DFT results

Ni2VTiSi2Ge2 [Fmmm, #69] / r2SCAN / mean nearest-neighbour (NN) distance of germanium for a coordination number of 12: 2.643 Å